| Formula | Space group | Theory | Result |
|---|---|---|---|
| LaPt2GeSb | P21/m | r2SCAN meta-GGA | 46 component of the elastic stiffness tensor in Voigt notation -14.7 GPa |
| Ca3Ni2Zn4 | C2/m | r2SCAN meta-GGA | 11 component of the elastic stiffness tensor in Voigt notation 65.6 GPa; 12 component of the elastic stiffness tensor in Voigt notation 50.2 GPa; 13 component of the elastic stiffness tensor in Voigt notation 28.6 GPa; 22 component of the elastic stiffness tensor in Voigt notation 94.9 GPa; 23 component of the elastic stiffness tensor in Voigt notation 40.4 GPa; 33 component of the elastic stiffness tensor in Voigt notation 87.8 GPa |